Calculated properties

## PdCo in Pnma, No. 62
HSEsol results
magnetization M: 1.26 μ_B/atom
lab value: PdCo (phase not stated): saturation moment per atom = 1.16 μB

## CrNb₃RuN₅ in Imm2, No. 44
WC results
magnetization M: 0.32 μ_B/atom

## PtPdCo₄ in Cm, No. 8
BEEF-vdW results
magnetization M: 1.26 μ_B/atom

## CoLaBa₂O₆ in Fm3̄m, No. 225, (001) biaxial strain, ε = +1%
DFT (r2SCAN) results
magnetization M: 0.20 μ_B/atom

## TaMo₂VO₈ in P3m1, No. 156
r2SCAN-L results
magnetization M: 0.13 μ_B/atom

## Mn₃MgSe₂Te₂ in P3m1, No. 156, keeping the MgZn₃Se₂Te₂ lattice
vdW-DF2 results
magnetization M: 1.85 μ_B/atom

## Pd₄Co₂Fe₃Mn in Pmm2, No. 25
hybrid DFT (HSE06) results
magnetization M: 1.94 μ_B/atom

## gamma′-AlNi₃, +2% (001) biaxial strain, out-of-plane dimension fixed
DFT (r2SCAN) results
magnetization M: 0.22 μ_B/atom
lab value: unstrained AlNi3 (Pm-3m): saturation moment per atom = 0.0563 μB (magnetization measurement)

## PtCo₄Nb in F4̄3m, No. 216, (001) biaxial strain, ε = -1.5%
DFT (r2SCAN) results
magnetization M: 1.09 μ_B/atom

## CrLaO₃ in R3̄c, No. 167, (101̄0) biaxial strain, ε = -1.5%
mBJ results
magnetization M: 0.00 μ_B/atom

## VTe₂ in R3m, No. 160
r2SCAN+D3(BJ) results
magnetization M: 0.33 μ_B/atom

## CrTiAs₂ in Pmc2₁, No. 26
hybrid DFT (HSE06) results
magnetization M: 0.78 μ_B/atom

## MnF₃ in C2/c, No. 15, parallel spin alignment
hybrid DFT (HSE06) results
magnetization M: 1.00 μ_B/atom

## W8Co in I4/mmm
DFT-PBEsol results
remark: doubtful: two programs disagree under PBEsol
magnetization M: 0.21 μ_B/atom

## PdRhFe in P4/nmm, No. 129
LDA (VWN) results
magnetization M: 0.99 μ_B/atom

## RuNi3Cu4 in Cmm2
OFR2 results
magnetization M: 0.16 μ_B/atom